At the TASK level, tetragonal MnAg3S4 (I-42m) shows an average DOS within approximately ±0.2 eV of the Fermi level of 0.390 states/eV per atom, a spin polarization near E_F of 88.27 % and a maximum spin magnetic moment on a single atom of 3.244 μB.
According to MS1, tetragonal VPt7 (I4/mmm) has an average DOS within approximately ±0.2 eV of the Fermi level of 1.097 states/eV per atom, a spin polarization near E_F of 19.43 % and a maximum spin magnetic moment on a single atom of 1.390 μB.
According to r²SCAN+D3(BJ)-ATM, a (10-10)-oriented trigonal TaWN surface (P31m) (13.5 Å film) has an average DOS within approximately ±0.2 eV of the Fermi level of 0.524 states/eV per atom.
According to HSE12, LaPdAuGe2 (P4/nmm) has an average DOS within approximately ±0.2 eV of the Fermi level of 0.300 states/eV per atom.
At the r2SCAN level, a (001) film of Mg3PtPd (about 9 Å thick ({110} on the underlying tetragonal axes)) shows an average DOS within approximately ±0.2 eV of the Fermi level of 0.366 states/eV per atom.
At the MS-B86bl level, Y2ScAu (Imm2) shows an average DOS within approximately ±0.2 eV of the Fermi level of 0.890 states/eV per atom and an average v_F of 2.925 10⁵ m/s.
According to r2SCAN, a (110)-oriented tetragonal NbMo4 surface (I4/m) (15.0 Å film) has an average DOS within approximately ±0.2 eV of the Fermi level of 0.595 states/eV per atom.
According to r²SCAN+rVV10, rhombohedral MgZr2N (R3m) has an average DOS within approximately ±0.2 eV of the Fermi level of 0.575 states/eV per atom and an average v_F of 3.603 10⁵ m/s.
According to r2SCAN, orthorhombic TiCoGa2 (Cmcm) has an average DOS within approximately ±0.2 eV of the Fermi level of 0.512 states/eV per atom.
At the PBEsol level, a (110)-oriented tetragonal MgSc2Hf surface (P4/mmm) (4.5 Å film) shows an average DOS within approximately ±0.2 eV of the Fermi level of 1.283 states/eV per atom.
According to r2SCAN, a (110)-oriented tetragonal Hf5NbRh4 surface (P4/mmm) (9.3 Å film) has an average DOS within approximately ±0.2 eV of the Fermi level of 0.730 states/eV per atom.
According to HSE06, the (111) surface of L12 YPd3 (Pm-3m) (11.7 Å film) has an average DOS within approximately ±0.2 eV of the Fermi level of 0.264 states/eV per atom.
According to HSE06, tetragonal Mg3IrAu2 (P4/mmm) has an average DOS within approximately ±0.2 eV of the Fermi level of 0.222 states/eV per atom.
At the mBEEF level, a (110)-oriented tetragonal Pt5Al surface (P4/mmm) (9.8 Å film) shows an average DOS within approximately ±0.2 eV of the Fermi level of 0.981 states/eV per atom.
According to r2SCAN, a (110) film of Ir4Co5 (about 11 Å thick ({100} on the underlying cubic axes), with Ni for the outermost Co) has an average DOS within approximately ±0.2 eV of the Fermi level of 1.145 states/eV per atom, a spin polarization near E_F of -20.55 % and a maximum spin magnetic moment on a single atom of 1.910 μB.
According to PBEsol, a (11-20)-oriented trigonal BaIrGeO6 surface (P312) (10.2 Å film) (remark: not the ground state; doubtful: the cell isn't fully relaxed) has an average DOS within approximately ±0.2 eV of the Fermi level of 0.297 states/eV per atom, a spin polarization near E_F of -72.61 % and a maximum spin magnetic moment on a single atom of 1.057 μB.
According to r²SCAN+rVV10, the (110) surface of Ni5Si2 (Cccm) (10.0 Å film) has an average DOS within approximately ±0.2 eV of the Fermi level of 0.678 states/eV per atom.
According to LDA, a (100)-oriented orthorhombic BaNi2Si surface (Pmmn) (8.0 Å film) (remark: doubtful) has an average DOS within approximately ±0.2 eV of the Fermi level of 0.636 states/eV per atom.
At the PBEsol level, the (001) surface of Y2InN (Cmcm) (7.2 Å film) shows an average DOS within approximately ±0.2 eV of the Fermi level of 0.602 states/eV per atom.
At the optB88-vdW level, cubic WAu (Pm-3m) shows an average DOS within approximately ±0.2 eV of the Fermi level of 1.305 states/eV per atom and an average v_F of 3.705 10⁵ m/s.
According to PBEsol, the (100) surface of ScNi2B2C (I4/mmm) (10.0 Å film) has an average DOS within approximately ±0.2 eV of the Fermi level of 0.509 states/eV per atom.
At the HISS level, monoclinic V2W5 (C2/m) shows an average DOS within approximately ±0.2 eV of the Fermi level of 0.349 states/eV per atom.
According to r2SCAN, a (101) film of Sc2O (about 12 Å thick, with Ga for the outermost Sc) has an average DOS within approximately ±0.2 eV of the Fermi level of 0.585 states/eV per atom.
At the optB86b-vdW level, tetragonal SrMgPdGe2 (I-4m2) shows an average DOS within approximately ±0.2 eV of the Fermi level of 0.340 states/eV per atom.